Calculated properties

Cs2NbAt2Br4 (I4/mmm); r2SCAN+rVV10; fully spin-polarised energy range at the top of the valence band 1.06 eV; CBM offset between the two spin channels 0.49 eV
Rb3Ce3USe8 (R-3m); r2SCAN+rVV10; fully spin-polarised energy range at the top of the valence band 1.62 eV; CBM offset between the two spin channels 0.91 eV
Cu(O$_2$)F$_2$ (#12); r2SCAN+rVV10; fully spin-polarised energy range at the top of the valence band 0.02 eV; CBM offset between the two spin channels 1.55 eV
Ca$_3$Pu$_2$ZrN$_6$ (#12); r2SCAN; fully spin-polarised energy range at the top of the valence band 1.17 eV; CBM offset between the two spin channels 0.29 eV
CaRh2RuO6 (R3); r2SCAN; fully spin-polarised energy range at the top of the valence band 0.34 eV; CBM offset between the two spin channels 0.60 eV
K$_2$AmTeO$_6$ (#225); r2SCAN; fully spin-polarised energy range at the top of the valence band 0.58 eV; CBM offset between the two spin channels 1.93 eV
Co$_2$FeO$_4$ (#91); r2SCAN+U; fully spin-polarised energy range at the top of the valence band 0.55 eV; CBM offset between the two spin channels 0.32 eV
Rb$_2$MgCrF$_6$ (#139); r2SCAN+U; fully spin-polarised energy range at the top of the valence band 4.13 eV; CBM offset between the two spin channels 1.22 eV